Q: What does LDA give for Ti₂HgCl₄ (space group No. 12) (P = 1.5 GPa) (remark: without LO-TO splitting)?
A: The highest zone-center phonon frequency is 427 cm⁻¹.

Q: What does LDA give for MgCoMn3O8 (space group P63mc) (remark: not the ground state; doubtful: it includes the strain energy of another functional's geometry)?
A: The formation energy is -1.95 eV per atom.

Task: estimate the HSE12s result for LiAgIn₂Se₂S₂ (space group No. 5).
Answer: longitudinal speed of sound in a polycrystal 3.765 km/s, transverse speed of sound in a polycrystal 1.910 km/s and elastic Debye temperature 216.8 K

Q: What does HSE12s+SOC give for Ta₂Nb₂CN (space group No. 156) (-1% equibiaxial strain in (112̄0))?
A: The theoretical band gap is 0.00 eV.

Q: What does r²SCAN give for Y2Pt2Au (space group Immm)?
A: The volume is 21.3 Å³ per atom.

Q: What does PET-MAD-S 1.6 (machine-learned potential) give for Nb₂Ni₃RhAl₆ (space group No. 107) (P = 20 GPa)?
A: The lowest optical phonon at the zone centre (negative if imaginary) is 146.8 cm⁻¹.

Q: What does GW (G₀W₀@r²SCAN) give for CaBr₃ (space group No. 2) (in the unit cell of SrBr₃)?
A: The theoretical smallest direct gap is 3.895 eV.

Q: What does PBEsol give for L10 AuCu (space group No. 123) (+1% [110] uniaxial strain)?
A: The density of states within about 0.2 eV of the Fermi level is 0.297 states/eV per atom, the mean Fermi velocity is 9.293 10⁵ m/s, the energy relative to the unstrained cell is 0.346 meV/atom and the uniaxial stress, positive in tension is 0.666 GPa.